Computed values

Within HSE06 ΔSCF on r2SCAN+rVV10 geometries, a C atom (in C5HF6O2; bonded to O and 2 C; one of 2 alike) of reacted hexafluoroacetylacetone (enol) (split into C5HF6O2 (on Si) and H (on O)) on dried amorphous SiO₂ surface with strained, exposed Si and a free OH density of 1.4 nm⁻² (coverage = 0.69/nm2) (remark: not checked against measurements; one small patch, and a learned potential made the glass; the surface is metastable, as it has a lower form; other products may be lower) is found to have a C 1s core-electron binding energy (CEBE) shift relative to C attached to O and 2 C in hexafluoroacetylacetone vapor, with heavy neighbors 1.31, 1.36 and 1.52 Å away of -0.40 eV.